DFT results

With r2SCAN meta-GGA, we obtain for NiSiP2 (Ima2, no. 46) an E_f of -0.28 eV atom⁻¹.

With GGA-PBEsol, we obtain for Na2TlFeO4 (P2/m, no. 10) an E_f of -1.23 eV atom⁻¹.

Calculations on TaSn2SSe5 (P3m1, no. 156) with r2SCAN+D3(BJ) (remark: doubtful: it includes the strain energy of another functional's geometry) yield an E_f of -0.59 eV atom⁻¹.

With WC, we obtain for Ag3Ga2 (C2/m, no. 12) (remark: doubtful: it includes the strain energy of another functional's geometry) an E_f of 0.09 eV atom⁻¹.

Calculations on Hf4Ni4TlInSb2 (I-4, no. 82) with GGA-PBEsol yield an E_f of -0.56 eV atom⁻¹.

With WC, we obtain for BeMg6Te7 (R3) (remark: doubtful: it includes the strain energy of another functional's geometry) an E_f of -0.75 eV atom⁻¹.

With r2SCAN meta-GGA, we obtain for YZnAl (P63/mmc) an E_f of -0.52 eV atom⁻¹.

Calculations on Cd4ZnS4Se (R3m, no. 160) with SevenNet-0 (machine-learned potential) yield an E_f of -0.66 eV atom⁻¹.

Calculations on Ti5Co3 (P4/mmm, no. 123) with MS1 (remark: doubtful: it includes the strain energy of another functional's geometry) yield an E_f of -0.43 eV atom⁻¹.

With BEEF-vdW, we obtain for Hg4ZnSe2Te3 (R3m, no. 160) an E_f of -0.12 eV atom⁻¹.

With HSE06 hybrid DFT, we obtain for vanadium monoxide (I-4m2, no. 119) (remark: doubtful: it includes the strain energy of another functional's geometry) an E_f of -2.09 eV atom⁻¹. Experiment gives VO (Fm-3m) a formation enthalpy of -431 kJ/mol (298 K).

With GGA-PBEsol, we obtain for Cu5Al4 (I4/mmm, no. 139) an E_f of -0.16 eV atom⁻¹.

With r2SCAN meta-GGA, we obtain for MgGaInSe2STe (P1, no. 1) an E_f of -0.86 eV atom⁻¹.

With vdW-DF2, we obtain for Nb6Au7 (R-3m, no. 166) (remark: doubtful: it includes the strain energy of another functional's geometry) an E_f of 0.31 eV atom⁻¹.

Calculations on hafnium digermanide (I4/mmm, no. 139) with PET-OMat-S (machine-learned potential) yield an E_f of -0.24 eV atom⁻¹.

With GGA-PBEsol, we obtain for SrLiTeF (P4/nmm, no. 129) an E_f of -2.32 eV atom⁻¹.